{"compound": "TmAgSe2", "space_group": "P212121", "system": "interstitial H, in the growth that favours it most", "method": "r2SCAN with HSE06 band edges", "formation energy with Fermi level in mid gap [eV]": 1.77}
{"compound": "scheelite-type LuVO4", "space_group": "I41/a", "system": "Lu vacancy, in the growth that favours it most", "method": "r2SCAN with HSE06 band edges", "remark": "further charges may be stable", "formation energy with Fermi level in mid gap [eV]": 3.53}